bulk InN (P63mc) in which selenium occupies 6.25% of the nitrogen positions (impurity density 2.0×10²¹ cm⁻³), periodic charge-neutral doping, pristine r2SCAN lattice constants by r²SCAN (remark: the same calculation in HSE06 missed its lab check) -> spin-orbit correction to the optical effective mass m*_opt in a rigid-band model of the pristine host at equal electron density 0.0 %
AlP (space group F-43m) doped with 3.8×10²⁰ cm⁻³ Te occupying 1.56% of the P sublattice, periodic charge-neutral doping, pristine r2SCAN lattice constants by r²SCAN (remark: the same calculation in HSE06 missed its lab check) -> spin-orbit correction to the optical effective mass m*_opt in a rigid-band model of the pristine host at equal electron density 0.0 %
γ-InSe (R3m) with Br on 2% of the Se sites (3.4×10²⁰ cm⁻³), bulk layered crystal, periodic array of neutral dopants, site beside 3 In (in its layer's upper half, along z), at the undoped r2SCAN+rVV10 lattice, site symmetry 3m by r²SCAN on r²SCAN+rVV10 geometries (remark: the same calculation in HSE06 missed its lab check; another form is close in energy, and other methods may prefer it) -> spin-orbit correction to the optical effective mass m*_opt in a rigid-band model of the pristine host at equal electron density 0.0 %
InAlP2 in the P-4m2 structure with 3.12% substitution of Al by Mg (3.4×10²⁰ cm⁻³), chemically ordered alloy, periodic neutral impurities, r2SCAN lattice of the undoped host by r²SCAN (remark: the same calculation in HSE06 missed its lab check) -> effect of spin-orbit interaction on the optical effective mass m*_opt (pure host, rigid bands, equal hole count) 3 %
GaP (F-43m) with Zn on 1.56% of the Ga sites (3.9×10²⁰ cm⁻³), periodic array of neutral dopants, at the undoped r2SCAN lattice by r²SCAN (remark: the same calculation in HSE06 missed its lab check) -> effect of spin-orbit interaction on the optical effective mass m*_opt (pure host, rigid bands, equal hole count) 7 %